Calculated properties

[r2SCAN] hafnium lead carbide MAX phase: elastic constant (C11) = 258 GPa, elastic constant (C12) = 83.9 GPa, elastic constant (C13) = 71.0 GPa, elastic constant (C33) = 243 GPa, elastic constant (C44) = 76.4 GPa
[r2SCAN] YAg2GaS4 (P1): elastic constant (C24) = -0.8 GPa, elastic constant (C25) = 2.3 GPa, elastic constant (C26) = -0.7 GPa, elastic constant (C34) = -1.8 GPa, elastic constant (C35) = 1.9 GPa, elastic constant (C36) = 5.6 GPa